ωB97M-V with measured sublimation enthalpies and rev-vdW-DF2's formation energy of the solid gives TiSi2 deposition via Ti(C6H6)2(g) + 2 SiH4(g) → TiSi2(s) + C6H6(g) + 3 C2H2(g) + 4 H2(g) (remark: this method missed its lab check) a reaction enthalpy at 298 K of 3.70 eV.
r2SCAN on HSE06 geometries predicts that Li on Ga's site next to Mn on Ga's site in wurtzite GaN (space group P63mc) (charge 0, spin 1, about Cs symmetry, nucleus: Ga with 4 N at 1.93 to 2.02 Å, 3.19 Å from the atom with the most spin) has a quadrupole coupling eQVzz/h of ⁶⁹Ga of 20.1 MHz and a net spin on the atom (in its Voronoi cell) of 0.007 electrons.
r2SCAN+rVV10 predicts that the band of the rock of CH3 bonded to Si (mixed with the antisymmetric Si-C stretch of CH3 bonded to Si; motion of the slab's own bonds; the 3rd highest in wavenumber of 3 such; 2 modes per cell) at the reacting site after the step N-H* + SiMe3(NMe2) → N-SiMe3* + HNMe2 on β-phase Si3N4 (10-10) surface with areal densities of 4.5 NH2/nm² and 4.5 NH/nm² (1.3 nm² supercell) (remark: the product may have lower forms; less sure, as it couples to atoms that were held) has a share of the named motion in the band of 46 %.
optB88-vdW//rev-vdW-DF2 gives the reaction Ir(C2H4)2(Cp)* → Ir(C2H4)(Cp)* + C2H4* on Ir(211) precovered with 7.7 CO per nm² (1.82 nm² surface supercell) (remark: the same calculation in rev-vdW-DF2 missed its lab check on clean surfaces' barriers; the clean surface was searched harder than the layer; it binds differently on the clean surface; the clean surface's value is doubtful) an energy of the transition state less that on the clean surface, both relative to the gas of 2.68 eV.
PBEsol ΔSCF on r2SCAN+rVV10 geometries gives an N atom (in C8H24N4Ta; bonded to 2 C and Ta, and to Ge of the surface) of the adsorbed product of the step Ta(NMe2)5 → Ta(NMe2)4* + NMe2* on p(2×2) asymmetric-dimer reconstruction of clean Ge(100) (areal coverage of 0.78 per square nanometer) (remark: not checked against measurements; the product may have lower forms) a core-level N 1s binding-energy shift (relative to N bonded to 2 C and Ta in gaseous Ta(NMe2)5, a mean over 5 such atoms) of 1.29 eV.
HSE06 predicts that Na substituting for Dy in dysprosium oxide (space group #206) (at the 8a Wyckoff position, CN = 6 (O), d_avg = 2.28 Å, Δμi = 0 for all exchanged species, referenced to the pure elements) (remark: the guest's 4f shell is frozen; not checked against measurements) has a formation energy with Fermi level in mid gap of 6.51 eV, a most stable charge with Fermi level in mid gap of -2 e, a formation energy with Fermi level at valence band top (charge +2) of 7.94 eV, a formation energy with Fermi level at valence band top (charge 0) of 9.88 eV, a formation energy with Fermi level at valence band top (charge -1) of 10.89 eV and a formation energy with Fermi level at valence band top (charge -2) of 11.97 eV.
r²SCAN predicts that the (001) surface of titanium dioxide (space group #136) (rutile-type structure, 17.7 Å slab, relaxed in the 1×1 cell, cut between atomic planes 1.48 Å apart, with Ti and O outermost on both sides, for the O atom 1.54 Å below the outermost atom) (remark: may depend on the slab's thickness) has an outward displacement from the bulk site of 0.02 Å, a lateral displacement from the bulk site of 0.03 Å, a Bader charge of -1.14 e and a shortest O-Ti distance of 1.777 Å.
RPBE//rev-vdW-DF2 gives CH2CO adsorbed on Al/Ru-terminated RuAl(110) (remark: the same calculation in rev-vdW-DF2 missed its lab check on binding energies; some starts fell apart, so it may be short-lived) a harmonic free energy of adsorption at 10 Pa (200 °C) of 0.18 eV, a harmonic free energy of adsorption at 10 Pa (300 °C) of 0.45 eV and a harmonic free energy of adsorption at 10 Pa (400 °C) of 0.72 eV.
r2SCAN ΔSCF gives an O atom (neighbours Zn at 1.92 Å (which has 3 O), Zn at 1.99 Å (4 O), Zn at 2.00 Å (4 O), Zn at 2.06 Å (3 O); 2.91 Å from the defect) at an O vacancy holding two H (charge 0; as two H on metals; the missing O was bonded to 2 Ga and 1 Zn; nearest metals Ga at 1.8 Å, Zn at 2.0 Å, Ga at 2.8 Å, Zn at 3.2 Å and Zn at 3.3 Å) in amorphous Ga-Zn oxide (Ga:Zn = 1:5) (remark: not checked against measurements; a learned potential made the glass; includes a lasting rearrangement of the glass) a core-level O 1s binding-energy shift (relative to its element's mean in the defect-free film) of 0.62 eV.
HSE06 on r2SCAN+rVV10 geometries gives Pca2₁ ZrO2 with Al on 6.25% and Ta on 6.25% of the cation sites ((001) film, 0% biaxial strain, Zr28Al2Ta2O64 SQS cell, homogeneous polarization switching via the tetragonal phase) (remark: not checked against measurements) a switching barrier of 24.5 meV per formula unit.
RPBE-D3//r2SCAN+rVV10 gives InMe3 adsorbed on fluorinated α-Al2O3(0001), with 5.1 terminal F and 5.1 bridging F per nm² (coverage 0.73 per nm², reacted: split into InC2H6 (on F) and CH3 (on Al), 1 In-C bond opened) (remark: not checked against measurements; other products may be lower) a reactive adsorption energy from the gas (negative if exothermic) of -1.78 eV.
r²SCAN predicts that B GB diffusion, Σ13 (510)[001] symmetric tilt boundary in bcc Mo (remark: this method missed its lab check) has an energy of the substitutional B above the most stable state of B there of 1.86 eV and an energy of the interstitial B above the most stable state of B there of 0.00 eV.
RPBE//rev-vdW-DF2 predicts that SiH2I2 adsorbed on Si-terminated MnP-type RhSi(011) (axes b < a < c) precovered with 15.2 F per nm² (1.58 nm² surface supercell) (remark: the same calculation in rev-vdW-DF2 missed its lab check on clean surfaces; the surface itself rearranges; the layer rearranges into a lower form than its reference; an adsorbed state may be short-lived; it may split as it lands; the layer has a lower arrangement that the search missed; may include a further rebuilding of the surface; the layer is metastable; it binds differently on the clean surface) has a change in adsorption energy from the clean surface (positive if weaker) of -0.13 eV.
r2SCAN+rVV10 gives a free-standing (011) film of 12 cation layers cut from polar orthorhombic (Pca21) ZrO2 (polar axis c, with 1 × (OH⁻ added on the positive face and H⁺ added on the negative face) per 38 Å² cell) (remark: not checked against measurements; the bare film is only metastable) an energy change from the bare film (per pair of charges put on the faces, taking up H2O, negative if favorable) of -3.824 eV.
r²SCAN predicts that a B–B defect pair (B_C–B_C) in cubic diamond (carbon) (charge 0, D3d symmetry, atom: the other of the defect's two B, with 3 C and 1 B as neighbours) has a single-atom (Einstein) wavenumber (stiffest axis, with all other atoms held) of 1043 cm-1, a single-atom (Einstein) wavenumber (middle axis, with all other atoms held) of 1031 cm-1 and a single-atom (Einstein) wavenumber (softest axis, with all other atoms held) of 645 cm-1.
a mean-field microkinetic model on r2SCAN+rVV10//rev-vdW-DF2 (worse than guessing on published processes) gives thermal-mode ALD of CoSi2, step 1 Co(CH2CHCH2)(CO)3, step 2 SiCl4, step 3 H2, on the CoSi2(110) growth surface with both Co and Si in the terminating layer (doses: 10 Pa for 2 s then 100 Pa for 10 s then 100 Pa for 10 s, with 5 s purges) (remark: this model missed its lab check; the model has no sink for the precursor's carbon, so any that stays limits growth; no growth of CoSi2, with solid SiC favoured; that may be false, as this functional puts deposition too far uphill; not yet steady) a net Co growth per cycle (300 °C) of 0.037 atoms/nm² and a net Si growth per cycle (300 °C) of 0.081 atoms/nm².
DD-PBE0 gives oxygen interstitial (O_i) in amorphous Ga-Zn oxide with Ga:Zn = 1:2 (at a site where it rests at charge 0 as a peroxide ion, with O bonded to Ga at 1.97 Å, Zn at 2.29 Å, and O bonded to Zn at 2.05 Å, Ga at 2.11 Å, Zn at 2.21 Å, Fermi level at the conduction band minimum, against ½O2) (remark: a learned potential made the glass; not checked against measurements, and a related check on crystals missed; a single hole may be bound too weakly; one site in one model) a formation energy (charge -1) of -0.50 eV.
r2SCAN on r2SCAN+rVV10 geometries gives an S atom (in F4S, which has no bond to the surface; bonded to 4 F) of reacted SF6 (split into F4S (with no bond to the surface) and 2 × F (on Ti)) on NH-terminated TiN(111) (1 ML of NH on the sites of the next N layer) (areal coverage of 1.08 per square nanometer) (remark: an idealized termination; other products may be lower; a charge-transfer final state, so the main line may lie higher) a Bader charge of S (with the core hole, counting its charge) of 1.87 e and an adsorbate's gain of Bader electrons with the core hole (which overstates the charge transfer) of 1.02.
HISS gives interstitial O near the interface of amorphous HfO2 on amorphous SiO2 (2.1 Å into the amorphous HfO2 from interface 2, bonded to 1 Hf + 1 Si at charge 0, bonded to 2 Hf + 1 Si at charge -2, Fermi level at the VBM of amorphous HfO2, against O2 molecules) (remark: one site in one model; the defect moves or rebonds away from this site; not checked against measurements) a formation energy (charge 0) of 0.45 eV.
r2SCAN on HSE06 geometries predicts that Sn substituting for La in A-type lanthanum oxide (charge 0, spin 1/2, about C3v symmetry, nucleus: La with 7 O at 2.40 to 2.74 Å, 5.63 Å from the atom with the most spin, mean of 3 alike) (remark: this charge is never the stable one; the isotropic part lacks core polarization) has an isotropic ¹³⁹La hyperfine coupling a of 16.9 MHz and an axial ¹³⁹La hyperfine coupling b (A∥ = a + 2b) of 1.75 MHz.
r²SCAN gives a Ga atom (bonded to 4 O at 1.86 to 1.91 Å) in amorphous Ga-Zn oxide (Ga:Zn = 5:1) (defect-free, quenched sample 6) (remark: such values missed their lab check; a learned potential made the glass; the sign means little, as η is near 1) a quadrupole coupling C_Q of ⁷¹Ga of -17.5 MHz and a field-gradient asymmetry η of 0.94.
r2SCAN+rVV10 gives the band of the antisymmetric deformation of CH3 bonded to In (4 modes per cell) at the reacting site after the step O-SiMe3* + InMe3 → O-InMe2* + SiMe4 (earlier: SiMe3(NMe2) binds at O-H and loses NMe2 as HNMe2) on α-cristobalite SiO2(101) slab bearing 4.9 single silanols (≡Si-OH) per square nanometer of surface (1.6 nm² supercell) (remark: not checked against measurements; the product may have lower forms) an infrared intensity (per cell, field normal to the surface) of 1.7 km/mol.
HISS predicts that interstitial O near the interface of amorphous Al2O3 on bixbyite In2O3(001) (2.7 Å into the amorphous Al2O3 from interface 2, bonded to 1 Al + 1 In + 1 O at charge +2, bonded to 2 Al + 2 In at charge -2) (remark: one site in one model; includes a wider rearrangement of the stack; the defect moves or rebonds away from this site; not converged with the cell's size; its depth differs with its charge; the same calculation in HSE06 missed its lab check) has a transition level above valence band of bixbyite In2O3 (0/-2) of 3.08 eV.
r2SCAN ΔSCF on r2SCAN+rVV10 geometries predicts that a Cl atom (bonded to Si, and to Hf of the surface) of intact adsorbed SiMe3Cl on bare, unpassivated (001) surface of the monoclinic polymorph of HfO2 (areal coverage of 0.95 per square nanometer) (remark: its lab check passed, but had no case like this; the surface is metastable, as it has a lower form; at best metastable, as a reacted form is lower; a bond of the surface opens) has a core-level Cl 2p3/2 binding energy (from the vacuum level of the adsorbate-free surface, calibrated to one measured line) of 206.33 eV.
r2SCAN + transition-state theory predicts that interstitial H in amorphous In2O3 (in cells of 150 atoms) (independent structural model 3 with 150 atoms) (remark: a learned potential made the glass; not checked against measurements) has a ratio of the proton's diffusivity to the deuteron's (at 100 °C) of 2.4, a ratio of the proton's diffusivity to the deuteron's (at 200 °C) of 1.9, a ratio of the proton's diffusivity to the deuteron's (at 300 °C) of 1.6 and a ratio of the proton's diffusivity to the deuteron's (at 400 °C) of 1.5.
transition-state theory on r2SCAN+rVV10 predicts that the reaction P-O + HBr → P-Br + H-O of one molecule with one P-O bond in glassy phosphosilicate network of composition Si32P4O74 with 0.125 P atoms per Si (one 1.58 Å target bond screened for a low TS and a low product, attacked P coordinated by 4 O, leaving O coordinated by 1 P and 1 Si at 143° to the bond) (remark: not checked against measurements; the glass is a bond-switching model; other bonds change too; the highest of 2 saddles; a higher saddle may lie on the way; no tunnelling or back reaction) has a log10 of the prefactor in s⁻¹ (including the zero-point term, 25 °C) of 11.7, a log10 of the rate constant in s⁻¹ (once the molecule is beside the bond, 400 °C) of 3.3, a log10 of the prefactor in s⁻¹ (including the zero-point term, 400 °C) of 12.3, a log10 of the rate constant in s⁻¹ (once the molecule is beside the bond, 900 °C) of 7.4 and a log10 of the prefactor in s⁻¹ (including the zero-point term, 900 °C) of 12.5.
ωB97X-D3(BJ) gives the gas-phase protolysis ZrCl4 + CH3C(O)OH → Zr(CH3C(O)O)Cl3 + HCl a reaction entropy at 298 K and 1 bar of -10.6 J/(mol K) and a zero-point contribution to the reaction enthalpy of -12.8 kJ/mol.
HSE06 gives a Si–Sr defect pair (Si_Hf–Sr_Hf) in HZO (space group #7) (atomically ordered alloy, global-minimum geometry for each charge state q) (remark: not checked against measurements) a change in formation energy at a hydrostatic volume change of -1.5% (charge -2, Fermi level at the valence band top) of 210 meV, a change in formation energy at a hydrostatic volume change of +1.5% (charge -2, Fermi level at the valence band top) of -220 meV, a change in formation energy at -2% biaxial strain in the (001) plane (charge -2, Fermi level at the valence band top) of 243 meV, a change in formation energy at +2% biaxial strain in the (001) plane (charge -2, Fermi level at the valence band top) of -460 meV, a change in formation energy at -1% strain under uniaxial stress along [100] (charge -2, Fermi level at the valence band top) of 11 meV and a change in formation energy at +1% strain under uniaxial stress along [100] (charge -2, Fermi level at the valence band top) of -29 meV.
HSE06 on r2SCAN geometries predicts that an O atom (bonded to 1 In, 1 Ga and 1 Zn; 3.76 Å from the defect) at interstitial H (charge -1; as a hydroxyl; nearest metals Ga at 2.5 Å, In at 2.6 Å, In at 2.7 Å, In at 3.0 Å and In at 3.2 Å) in amorphous In-Ga-Zn-O (In:Ga:Zn = 2:3:1) (remark: such values missed their lab check; a learned potential made the glass; it may ionize in a larger cell; metals trap two of the electrons, and in HSE06 such forms are almost never as stable as charge +1) has a quadrupole coupling C_Q of ¹⁷O of 3.79 MHz.
BEEF-vdW on rev-vdW-DF2 geometries predicts that an ordered monolayer of the alkyne C14H26 (R-C≡CH → RCC* + ½ H2, R = dodecyl) on adsorbate-free Al(111) surface (3.63 molecules/nm², 1 per cell) (remark: not checked against measurements; a thicker slab binds a little more weakly) has a reaction energy per molecule (from the uncoated surface and the gas, negative if favourable) of -1.18 eV.
HSE06 on r2SCAN+rVV10 geometries predicts that an antiparallel bilayer of CdI2-type ZnCl2 on GaS in AbbA CbA stacking (site letters run upward, cations lowercase and anions uppercase, layers constrained to equal in-plane lattice constants) (remark: not checked against measurements) has a computed band gap of 3.3 eV.
PBEsol on r2SCAN geometries predicts that Cd migration by the vacancy mechanism in Ti2N (space group P42/mnm) (on Ti's site, paired with a vacancy of Ti, rich limits set by the pure elements or spontaneous vacancies, ignoring other compounds) (remark: the same calculation in r2SCAN missed its lab check; diffusion in real samples may be far faster) has an activation energy of diffusion with equilibrium vacancies (Ti-rich) of 5.50 eV and an activation energy of diffusion with equilibrium vacancies (N-rich) of 3.29 eV.